Simulation summary

Ti₂PdNiSi₄ (space group Pm)
functional: r2SCAN meta-GGA
unit-cell parameter a: 5.019 angstrom
lattice constant b: 3.829 angstrom
lattice constant c: 5.671 angstrom
ρ_calc: 5.688 g cm⁻³
mean distance to the closest neighbouring atom: 2.468 angstrom
conventional-cell β: 91.65 deg

CaMn₂P₂ (space group I4/mmm), no spin
functional: DFT (PBEsol)
unit-cell parameter a: 3.837 angstrom
lattice constant c: 9.720 angstrom
ρ_calc: 4.918 g cm⁻³
mean distance to the closest neighbouring atom: 2.372 angstrom

HfZr₅C₆ (space group C2/m)
functional: r2SCAN meta-GGA
unit-cell parameter a: 5.756 angstrom
lattice constant b: 9.969 angstrom
lattice constant c: 5.757 angstrom
ρ_calc: 7.535 g cm⁻³
mean distance to the closest neighbouring atom: 2.341 angstrom
conventional-cell β: 109.5 deg

IrNi₅ (space group P-62m), -1.5% biaxial strain in the (0001) plane
functional: DFT (PBEsol)
unit-cell parameter a: 4.268 angstrom
lattice constant c: 4.151 angstrom
ρ_calc: 12.31 g cm⁻³
mean distance to the closest neighbouring atom: 2.460 angstrom
min. Ni–1NN distance: 2.457 angstrom
longest Ni–X distance (X = first-shell neighbor): 2.521 angstrom

CHF₃ (space group P6₃), at 8 GPa
functional: HSE06+D3
unit-cell parameter a: 4.798 angstrom
lattice constant c: 4.367 angstrom
ρ_calc: 2.671 g cm⁻³
mean distance to the closest neighbouring atom: 1.233 angstrom

HgIn₄Sb₄Se (space group R3m), -0.8% uniaxial strain along [11-20]
functional: r2SCAN meta-GGA
unit-cell parameter a: 4.612 angstrom
lattice constant c: 55.92 angstrom
ρ_calc: 5.961 g cm⁻³
mean distance to the closest neighbouring atom: 2.765 angstrom
min. Se–1NN distance: 2.616 angstrom
longest Se–X distance (X = first-shell neighbor): 2.830 angstrom

CdZn₄S₂Te₃ (space group Cm)
functional: HSE06 hybrid DFT
unit-cell parameter a: 13.88 angstrom
lattice constant b: 4.212 angstrom
lattice constant c: 10.25 angstrom
ρ_calc: 5.210 g cm⁻³
mean distance to the closest neighbouring atom: 2.461 angstrom
conventional-cell β: 119.1 deg

SrIn₂SnO₆ (space group R-3), +1% biaxial strain in the (0001) plane
functional: HSE06 hybrid DFT
unit-cell parameter a: 5.585 angstrom
lattice constant c: 17.53 angstrom
ρ_calc: 5.595 g cm⁻³
mean distance to the closest neighbouring atom: 2.153 angstrom
min. Sr–1NN distance: 2.570 angstrom
longest Sr–X distance (X = first-shell neighbor): 2.570 angstrom

Co5Al (space group P-62m), -1% biaxial strain in the (0001) plane
functional: DFT (PBEsol)
unit-cell parameter a: 4.251 angstrom
lattice constant c: 4.046 angstrom
ρ_calc: 8.436 g cm⁻³
mean distance to the closest neighbouring atom: 2.444 angstrom
min. Al–1NN distance: 2.454 angstrom
longest Al–X distance (X = first-shell neighbor): 2.484 angstrom

Sr₂Ni₂As₂N (space group C2/m), -1% uniaxial strain along [001]
functional: r2SCAN meta-GGA
unit-cell parameter a: 11.58 angstrom
lattice constant b: 3.975 angstrom
lattice constant c: 6.980 angstrom
ρ_calc: 5.773 g cm⁻³
mean distance to the closest neighbouring atom: 2.206 angstrom
min. As–1NN distance: 2.358 angstrom

Pd₅Au₄ (space group C2/m)
functional: r2SCAN meta-GGA
unit-cell parameter a: 8.974 angstrom
lattice constant b: 4.015 angstrom
lattice constant c: 8.481 angstrom
ρ_calc: 15.12 g cm⁻³
mean distance to the closest neighbouring atom: 2.812 angstrom
conventional-cell β: 108.5 deg

CsFeI₂Br (space group C2/m), spins parallel
functional: DFT (PBEsol)
unit-cell parameter a: 12.57 angstrom
lattice constant b: 9.934 angstrom
lattice constant c: 6.379 angstrom
ρ_calc: 4.372 g cm⁻³
mean distance to the closest neighbouring atom: 2.743 angstrom

Al₄NP₂As (space group P3m1)
functional: r2SCAN meta-GGA
unit-cell parameter a: 3.722 angstrom
lattice constant c: 12.21 angstrom
ρ_calc: 2.935 g cm⁻³
mean distance to the closest neighbouring atom: 2.201 angstrom

CdMg7S6Se2 (space group P3m1)
functional: HSE06 hybrid DFT
unit-cell parameter a: 4.077 angstrom
lattice constant c: 26.52 angstrom
ρ_calc: 2.752 g cm⁻³
mean distance to the closest neighbouring atom: 2.470 angstrom

MgCdSc3Ag (space group I4/mmm), -1% biaxial strain in the (110) plane
functional: r2SCAN meta-GGA
unit-cell parameter a: 4.915 angstrom
lattice constant c: 21.16 angstrom
ρ_calc: 4.931 g cm⁻³
mean distance to the closest neighbouring atom: 2.997 angstrom
min. Sc–1NN distance: 2.959 angstrom
longest Sc–X distance (X = first-shell neighbor): 3.644 angstrom

ordered NiBr₀.₅Cl₁.₅ (space group P1), P1 order with 50% unlike pairs
functional: r²SCAN+rVV10
unit-cell parameter a: 3.900 angstrom
lattice constant b: 5.416 angstrom
lattice constant c: 6.020 angstrom
ρ_calc: 4.011 g cm⁻³
mean distance to the closest neighbouring atom: 2.209 angstrom